{"compound": "gaseous CoCp2", "system": "name: bis(cyclopentadienyl)cobalt", "method": "ωB97M-V//ωB97X-D3(BJ)", "remark": "a ground state's spin is unsure", "ground-state spin multiplicity": 2}
{"compound": "the fcc Ir(111) / Si-terminated fluorite NiSi2(111) junction", "system": "listed from the bottom up, matched at 13:7 surface cells, strained by up to 1.4%, each crystal's close-packed rows turned from the last one's by 5°", "method": "PBEsol", "remark": "the same calculation in r2SCAN missed its lab check; an idealized interface", "work of adhesion (between the lower Ir and the upper NiSi2) [J/m²]": 3.81}
{"compound": "diamond-cubic germanium", "system": "defect pair of an interstitial hydrogen atom and a substitutional indium dopant (H_i–In_Ge), at the measured lattice, charge 0, Cs symmetry, local vibrational mode: the 3rd highest of 3, a bend or wag of H across its bonds to Ge and In", "method": "HSE06", "remark": "the cell may be too small", "harmonic wavenumber (64-site cell, one k-point) [cm-1]": 393}
{"compound": "clean Ir(111)", "system": "surface Ir atom (bonded to 9 Ir, and to Hf of the adsorbate; level with the adsorbate-free surface's top heavy atom) beside intact adsorbed HfI4, θ = 0.98 nm⁻²", "method": "r2SCAN ΔSCF on r2SCAN+rVV10 geometries", "remark": "its lab check passed, but had no case like this; partly dissociated, with a bond stretched by over 18%; at best metastable, as a reacted form is lower", "core-level Ir 4f7/2 binding energy (from the Fermi level, calibrated to one measured line) [eV]": 60.51, "core-level Ir 4f7/2 binding-energy shift (relative to the substrate's own line) [eV]": -0.29, "initial-state part of the Ir 4f7/2 shift (relative to the substrate's own line) [eV]": -0.50, "final-state (screening) part of the Ir 4f7/2 shift (relative to the substrate's own line) [eV]": 0.21}
{"compound": "clean α-Al2O3(0001)", "system": "surface O atom (bonded to 2 Al, and to C of the adsorbate; 0.3 Å above the adsorbate-free surface's top heavy atom) beside intact adsorbed hexafluoroacetylacetone (enol), θ = 0.73 nm⁻²", "method": "r2SCAN+rVV10", "remark": "at best metastable, as a reacted form is lower; a bond of the surface opens", "shortest bond length O-Al [Å]": 1.86, "longest bond length O-Al [Å]": 1.97, "bond length O-C (to the adsorbate) [Å]": 1.46}
{"compound": "O_i in a-In-Ga-Zn-O (In:Ga:Zn = 2:3:1)", "system": "site forming a peroxide in charge state 0, one O bonded to Ga (1.94 Å) and In (2.12 Å), the other to Ga (2.00 Å) and In (2.61 Å), Fermi level at the CBM, relative to ½O2", "method": "r²SCAN", "remark": "a learned potential made the glass; not checked against measurements, and a related check on crystals missed; a single hole may be bound too weakly; one site in one model; includes a lasting rearrangement of the glass", "formation energy (charge -1) [eV]": -0.47}
{"compound": "amorphous Ta2O5 surface bearing 4.7 OH groups per nm²", "system": "reaction O-H* + Ru(tmm)(CO)3 → O-Ru(CO)3(tmm·H)* (Ru(tmm)(CO)3 = tricarbonyl(trimethylenemethane)ruthenium) at a full inhibitor layer of aniline (bound by aniline + OH* → C6H6N* + H2O; 3.9 per nm²), less one molecule per cell,, 1.27 nm² periodic slab, gas held at 10 Pa", "method": "transition-state theory on rev-vdW-DF2//r2SCAN+rVV10", "remark": "not checked against measurements; one patch of a glass that a learned potential made; the product can fall back, so it assumes a further step that takes 1 s; the slab has a lower form; with estimated vibrations", "log10 of the net rate per site in s⁻¹, ignoring competing reactions (150 °C)": -11.5, "log10 of the net rate per site in s⁻¹, ignoring competing reactions (250 °C)": -12.1, "log10 of the net rate per site in s⁻¹, ignoring competing reactions (350 °C)": -12.4}
{"compound": "amorphous mixed oxide of indium, gallium and zinc in the atomic proportions 1:3:6", "system": "O atom (bonded to 1 In and 2 Ga at 1.84 to 2.09 Å), pristine structure from quench run 2", "method": "HSE06 on r2SCAN geometries", "remark": "such values missed their lab check; a learned potential made the glass", "quadrupole coupling C_Q of ¹⁷O [MHz]": 5.27}
{"compound": "CF adsorbate on Rh(211)", "method": "rev-vdW-DF2", "net Bader charge on the adsorbate [e]": -0.33, "work function change on adsorption (one adsorbate per 1.07 nm²) [eV]": 0.14, "highest harmonic wavenumber of the adsorbate [cm-1]": 1081}
{"compound": "gaseous Zr(NH2)3(NMe2)", "system": "name: triamido(dimethylamido)zirconium", "method": "r2SCAN-D4//ωB97X-D3(BJ)", "remark": "not checked against measurements; more diffuse functions might bind the anion more; the ion is at best metastable", "adiabatic electron affinity [eV]": -0.45, "anion vertical detachment energy [eV]": 0.22}
{"compound": "the aqueous equilibrium [TaO(OH)3(H2O)2] + C5H2F6O2 ⇌ [Ta(C5HF6O2)(OH)4] + 2 H2O", "system": "ligand, in any protonation state: hexafluoroacetylacetonate", "method": "LC-ωPBE-D3(BJ)/SMD//B3LYP-D4 with no outer waters", "remark": "not checked against measurements, and ωB97M-V/SMD's mean absolute error on binding constants is 8.1 log units", "log10 of the equilibrium constant at 25 °C": 9.8}
{"compound": "hydrogen-passivated Si(100)-2×1 surface with one hydrogen atom on each dimer atom", "system": "etch step (*Si)2(*SiH)SiBr + HBr(g) → (*Si)2SiBr2 + *SiH2 (HBr breaking the Si-Si dimer bond), A_cell = 1.18 nm²", "method": "HSE06-D3(BJ)//r2SCAN+rVV10", "remark": "not checked against measurements", "reaction energy (from the separated reactants to the product) [eV]": -0.68}
{"compound": "the reaction Ru(acac)3(g) + 3/2 SiH(CH3)3(g) → Ru(s) + 3/2 SiH3OC(CH3)(CHC(CH3)(O))(g) + 21/4 C2H4(g) + 3/2 CO2(g)", "system": "acac: acetylacetonate", "method": "RPBE//rev-vdW-DF2", "remark": "this method missed its lab check, putting depositions too far uphill", "electronic reaction energy [eV]": 3.63, "reaction free energy with each gas at 1 bar (200 °C) [eV]": -1.10, "reaction free energy with each gas at 1 bar (300 °C) [eV]": -1.98, "reaction free energy with each gas at 1 bar (400 °C) [eV]": -2.84}
{"compound": "gaseous SnMe3(OMe)", "system": "name: methoxotrimethyltin", "method": "B2GP-PLYP-D3(BJ)//ωB97X-D3(BJ)", "remark": "not checked against measurements", "vertical ionization energy [eV]": 9.25, "adiabatic ionization energy [eV]": 8.64}
{"compound": "TiCl4 adsorbed on the clean m-HfO2(001) surface", "system": "molecular adsorbate, areal density 0.95 nm⁻²", "method": "ωB97M-V//r2SCAN+rVV10", "remark": "not checked against measurements; the surface is metastable, as it has a lower form; at best metastable, as a reacted form is lower in r2SCAN+rVV10", "adsorption energy (negative if bound) [eV]": -3.14}
{"compound": "cubic SrIrP", "space_group": "No. 198", "system": "geometry optimized at the r²SCAN level", "method": "r2SCAN+SOC + Boltzmann transport with a constant mean free path", "remark": "the same calculation in r2SCAN missed its lab check", "apparent carrier density from the size of the mean Hall coefficient at 295 K [×10²² cm⁻³]": 0.650, "Hall mobility at 295 K per nm of mean free path [cm²/(V s)]": 2.41}